[r2SCAN] HfB2 [P6/mmm], Ca migration by the vacancy mechanism, on Hf's site, paired with a vacancy of Hf, rich limits set by the pure elements or spontaneous vacancies, ignoring other compounds (remark: this method missed its lab check; may not be converged with the cell's size; diffusion in real samples may be far faster): activation energy of diffusion with equilibrium vacancies, Hf-rich = 11.28 eV, activation energy of diffusion with equilibrium vacancies, B-rich = 8.07 eV
[RPBE on r2SCAN geometries] platinum dialuminide [Fm-3m, #225], Mg diffusing by the vacancy mechanism, substitutional on the Al site, paired with an Al vacancy, chemical potentials limited by the elemental phases or spontaneous vacancy formation, competing compounds neglected (remark: the same calculation in r2SCAN missed its lab check; diffusion in real samples may be far faster): activation energy of diffusion with equilibrium vacancies, Pt-rich = 1.59 eV, activation energy of diffusion with equilibrium vacancies, Al-rich = 2.91 eV
[PBEsol on r2SCAN geometries] tantalum disilicide [P6222, #180], Pd diffusing by the vacancy mechanism, substitutional on the Ta site, paired with a Ta vacancy, chemical potentials limited by the elemental phases or spontaneous vacancy formation, competing compounds neglected (remark: the same calculation in r2SCAN missed its lab check; an upper bound; diffusion in real samples may be far faster): activation energy of diffusion with equilibrium vacancies, Ta-rich = 8.56 eV, activation energy of diffusion with equilibrium vacancies, Si-rich = 6.81 eV
[r2SCAN] NiSi2 [Fm-3m], Ag migration by the vacancy mechanism, starting from Ag on Ni's site and a vacancy of Ni, whose lowest pair has Ag moved to Si's site, rich limits set by the pure elements or spontaneous vacancies, ignoring other compounds (remark: this method missed its lab check; an upper bound; diffusion in real samples may be far faster): activation energy of diffusion with equilibrium vacancies, Ni-rich = 4.40 eV, activation energy of diffusion with equilibrium vacancies, Si-rich = 4.06 eV
[RPBE on r2SCAN geometries] niobium [Im-3m, #229], Ca diffusing by the vacancy mechanism, replacing niobium, with a niobium-site vacancy as its partner (remark: the same calculation in r2SCAN missed its lab check on differences between solutes): intrinsic diffusion activation energy (equilibrium vacancies) = 2.55 eV, Q at fixed vacancy concentration = -0.06 eV
[PBEsol on r2SCAN geometries] Ni2Al3 [P-3m1], Au migration by the vacancy mechanism, on Ni's site, paired with a vacancy of Ni, rich limits set by the pure elements or spontaneous vacancies, ignoring other compounds (remark: the same calculation in r2SCAN missed its lab check; the whole cell distorts, so it may depend on the cell's size; an upper bound; diffusion in real samples may be far faster): activation energy of diffusion with equilibrium vacancies, Ni-rich = 4.65 eV, activation energy of diffusion with equilibrium vacancies, Al-rich = 3.09 eV
[RPBE on r2SCAN geometries] rhodium silicide [Pnma, #62], W diffusing by the vacancy mechanism, Rh sublattice, paired with V_Rh, lattice parameters b < a < c, rich limits at the elemental references or the onset of spontaneous vacancy formation, other compounds not considered (remark: the same calculation in r2SCAN missed its lab check; an upper bound; diffusion in real samples may be far faster): activation energy of diffusion with equilibrium vacancies, Rh-rich = 5.01 eV, activation energy of diffusion with equilibrium vacancies, Si-rich = 3.43 eV
[optB86b-vdW on r2SCAN geometries] tantalum hemicarbide [P-3m1, #164], Re diffusing by the vacancy mechanism, substitutional on the Ta site, paired with a Ta vacancy, chemical potentials limited by the elemental phases or spontaneous vacancy formation, competing compounds neglected (remark: the same calculation in r2SCAN missed its lab check; a structure wasn't relaxed in its final electronic state; diffusion in real samples may be far faster): activation energy of diffusion with equilibrium vacancies, Ta-rich = 9.08 eV, activation energy of diffusion with equilibrium vacancies, C-rich = 8.08 eV